Computed values

Compound; Case; Theory; Remark; Result
clean (110) surface of molybdenum; "reaction MoO2Cl2 → MoO2Cl* + Cl* at a full inhibitor layer of CF3COOH (bound by CF3COOH → C2OF3* + O* + ½ H2; 3.9 per nm²), less one molecule per cell,, 1.54 nm² supercell"; r2SCAN+rVV10; not checked against measurements; reaction energy to the adsorbed products, relative to the separated reactants -2.02 eV
the reaction NCCN* → 2 CN* on Ru(0001); -; r2SCAN+rVV10//rev-vdW-DF2; not checked against measurements; surface reaction energy ΔE, each adsorbate in its own cell -1.44 eV